PBEsol run on Ta3NbO5 in Cm, monoclinic finished: average volume per atom = 11.5 Å^3/atom
r2SCAN run on ordered Rb0.5K0.5CO in Cmcm, orthorhombic finished: average volume per atom = 17.4 Å^3/atom